Simulation summary

SnI₂O₆F₂ (P2₁) by r2SCAN+rVV10 and r2SCAN => conduction-band polaron mass 2.9 m_e
ZnNi(CN)4 (P42/mcm) by DFT (r2SCAN) => conduction-band polaron mass 4.1 m_e
Mg2VN3 (Cmc21) by DFT (r2SCAN) => conduction-band polaron mass 2.1 m_e, m* (hole polaron) 2.5 m_e
1:2 ordered perovskite Ta₂MgBa₃O₉ by DFT (r2SCAN) => conduction-band polaron mass 1.6 m_e